Simulation summary

1. B2CY(010) (Pbam), 13.6 Å thick layer: optB86b-vdW density of states within about 0.2 eV of the Fermi level 0.262 states/eV per atom
2. SiZr8 (I4/mmm): DFT (PBEsol) density of states within about 0.2 eV of the Fermi level 0.964 states/eV per atom
3. CrRu3(100) (Imm2), 5.3 Å thick layer: hybrid DFT (HSE06) density of states within about 0.2 eV of the Fermi level 0.827 states/eV per atom
4. Hf6In2N(0001) (P-3m1), 20.4 Å thick layer: hybrid DFT (HSE06) density of states within about 0.2 eV of the Fermi level 0.696 states/eV per atom
5. Hf2TiGe2 (P4/mbm), (100) surface, 10.3 Å film: DFT (r2SCAN) density of states within about 0.2 eV of the Fermi level 0.918 states/eV per atom
6. CFeLaN (P4/nmm): DFT (PBEsol) density of states within about 0.2 eV of the Fermi level 0.400 states/eV per atom, shear modulus (Hill average) 89.72 GPa, Young's modulus (Hill average) 234.3 GPa, elastic constant C11 319.2 GPa, elastic constant C12 177.3 GPa, elastic constant C13 134.5 GPa
7. Al2Co2Cu3(11-20) (R3m), 6.5 Å thick layer: DFT (r2SCAN) density of states within about 0.2 eV of the Fermi level 0.435 states/eV per atom, largest spin moment on one atom 2.107 μB
8. Ru5Ta4Zn(110) (P4/mmm), 6.7 Å thick layer: DFT-LDA (remark: doubtful) density of states within about 0.2 eV of the Fermi level 0.746 states/eV per atom
9. BaGa3Mg, (100)-oriented film, with a thickness of about 14 Å: DFT (PBEsol) density of states within about 0.2 eV of the Fermi level 0.456 states/eV per atom
10. Ag4Cu(100) (Cmcm), 7.9 Å thick layer: HSEsol (remark: doubtful) density of states within about 0.2 eV of the Fermi level 0.207 states/eV per atom
11. CaLa2Mg (P4/mmm): HSE03+SOC density of states within about 0.2 eV of the Fermi level 0.772 states/eV per atom, mean Fermi velocity 2.802 10⁵ m/s
12. Cu4Ni(101) (I4/mmm), 7.4 Å thick layer: DFT (r2SCAN) density of states within about 0.2 eV of the Fermi level 0.617 states/eV per atom